First-principles data

CoFeNi [Pnma, orthorhombic] by PBEsol => longitudinal sound velocity v_l (polycrystalline) 6.025 km/s, transverse wave speed c_T in a polycrystalline solid 3.015 km/s, Debye temperature (elastic) 458.0 K
Ga7InN8 [Pm, monoclinic], Mg_Ga (site 2 of 7), 1 out of 14 by PET-OMAD-S (machine-learned potential) => substitution energy 0.46 eV
BeZn2Hg2Te5 [Pm] by PET-OMAD-S (machine-learned potential) => transverse wave speed c_T in a polycrystalline solid 1.637 km/s, Debye temperature (elastic) 177.3 K
CrF6GaIn [C2, monoclinic], neutral Va_F (site 3 of 3), vs. pure elements, 27 atoms/cell by r2SCAN+rVV10 (remark: doubtful: it includes the strain energy of another functional's geometry) => defect formation enthalpy ΔH_f 4.61 eV
GaIn2P3 [R3, rhombohedral], neutral Va_P (site 1 of 4), vs. pure elements, 24 atoms/cell by SevenNet-0 (machine-learned potential) => defect formation enthalpy ΔH_f 1.33 eV
InLa4Rh [C2/c, monoclinic], (001) surface plane, 11.2 Å thick layer by HSE06 (remark: doubtful: it includes the strain energy of another functional's geometry) => surface formation energy 0.82 J m-2
ZrSe2Br2 [P-1], sheet, 1 layer by HSE06+D3 => calculated smallest direct gap 2.371 eV
Hf5AlSn2 [C2/c], Ta substituting for Hf (15-fold site), 1 in 20 by HSE06 => average DOS within approximately ±0.4 eV of the Fermi level 0.580 states/eV per atom
AlCr4Te8 [F-43m, cubic] by PBEsol+DMFT => largest persistent d-electron local moment in the paramagnet 3.369 μ_B, maximum equal-time d-shell moment 3.582 μ_B
Ag2SiSe3 [Cmc21], (100) surface, 6.0 Å film by LDA => ionization potential 5.64 eV
AuLi2Sn2 [I4_1/amd, tetragonal], (001) surface plane, 9.8 Å thick layer by r2SCAN+SOC (remark: doubtful) => average DOS within approximately ±0.2 eV of the Fermi level 0.463 states/eV per atom
AuIn4Rh, (101) slab, approximately 7 Å thick, {111} in cubic notation, with aluminum replacing the outermost indium by HISS+SOC => E_vac − E_F 4.07 eV
In2S2Se, sheet by LDA => EA 6.10 eV
IrMg2Zn2 [C2/c, monoclinic], (001) surface plane, 6.6 Å thick layer by HSE06 (remark: doubtful) => average DOS within approximately ±0.2 eV of the Fermi level 0.156 states/eV per atom
triclinic IrTe2 [P-1], (100) surface, 9.1 Å film by r2SCAN => surface formation energy 0.86 J m-2
Sr5Zn6 [Cmmm, orthorhombic], neutral Va_Zn (site 3 of 3), supercell of 33 atoms by r2SCAN => average DOS within approximately ±0.4 eV of the Fermi level 0.818 states/eV per atom
L12 Au3Pt by MACE-MPA-0 (machine-learned potential) => G_Hill 31.78 GPa, VRH-averaged elastic modulus E 89.38 GPa, ΔH_mix from the Fm-3m end members Pt and Au 32.22 meV/atom, isotropic Poisson ratio (VRH) 0.406, longitudinal sound velocity v_l (polycrystalline) 3.278 km/s, transverse wave speed c_T in a polycrystalline solid 1.302 km/s
Cd4MgTe6Zn [P3m1, trigonal] by LDA+U => calculated largest gap near E_F 0.624 eV, calculated HOMO-LUMO energy gap ΔE_HL 0.624 eV
Se2Y3 [R-3c, rhombohedral], (11-20) surface plane, 13.7 Å thick layer by r2SCAN => surface formation energy 0.88 J m-2
Ba2Ga3GeZn4 [C222, orthorhombic], neutral Va_Ga (5-fold site), vs. pure elements, 30 atoms/cell by r2SCAN => defect formation enthalpy ΔH_f 1.49 eV
PbSnS2 [P-3m1], (10-10) surface, 11.9 Å film by HSE06 (remark: doubtful: the cells may differ in a second way, such as a distortion that only some of them made, so their differences needn't come from the stated change) => ionization potential 5.14 eV
Al4AsB2N2P3 [P1, triclinic] by PBEsol => average volume per atom 14.2 Å3/atom
Mg14NiZr [P-6m2, hexagonal] by HSE06 => average DOS within approximately ±0.4 eV of the Fermi level 0.363 states/eV per atom
MgSSeZn [Cm, monoclinic], P_Se (next to 4 Zn), 16.7% P-doped by r2SCAN => lattice constant a 14.82 Å, b-axis length 3.939 Å, cell parameter along the c axis 9.595 Å, average distance from the dopant site to its 4 nearest neighbors 2.348 Å, volume change per atom -1.115 %
ScHfMo4 [F-43m], neutral Sc vacancy, 24-atom cell, from the pure elements by HSE06 (remark: doubtful: it includes the strain energy of another functional's geometry) => defect formation enthalpy ΔH_f 5.90 eV
Hf2Cr3Si [P63/mmc], Ge substituting for Si, 25% Ge by r2SCAN+SOC => average DOS within approximately ±0.4 eV of the Fermi level 0.872 states/eV per atom
Co2SnTi [P4/mmm, tetragonal], (110) surface plane, 8.7 Å thick layer by r2SCAN (remark: doubtful) => E_vac − E_F 4.42 eV
In3Ru [P4_2/mnm, tetragonal], (100) surface plane, 7.0 Å thick layer by MACE-MPA-0+D3(BJ) (machine-learned potential) => surface formation energy 1.50 J m-2
Al3Cu2Ru [P4/mmm, tetragonal], (101) surface plane, 14.2 Å thick layer by HSE12s (remark: doubtful: it includes the strain energy of another functional's geometry) => surface formation energy 2.02 J m-2
Sc2Se3 [R-3m] by r2SCAN+D3(BJ) => lattice constant a 3.849 Å, cell parameter along the c axis 28.04 Å
AlC2W [P3m1, trigonal], B_C (next to 1 Al and 3 W), 1 out of 18 by BLYP => average DOS within approximately ±0.4 eV of the Fermi level 0.380 states/eV per atom
chalcopyrite BCuS2, Ge_Cu, 1 out of 8 by r2SCAN => substitution energy 4.28 eV